Computed values

We ran r²SCAN on the point defect v_Si[0] in Ru2Si3 (Pbcn) (site 8d at 0.07 0.21 0.94, Si-rich) and found that its unrelaxed defect formation energy is 4.01 eV. We ran r²SCAN on the point defect v_Sc[0] in Sc2O (I41/amd) (Sc-rich) and found that its unrelaxed defect formation energy is 2.33 eV and its change in net magnetic moment is 0.0 μB. When the point defect v_Sr[0] in SrCo2As2 (I4/mmm) (Sr-rich) is calculated with r²SCAN, the unrelaxed defect formation energy is 2.96 eV and the change in net magnetic moment is 0.0 μB. We ran r²SCAN on a neutral O vacancy in Ca3MoO6 (R-3) (site 18f at 0.03 0.19 0.4, O-rich) and found that its unrelaxed defect formation energy is 6.02 eV and its change in net magnetic moment is 2 μB.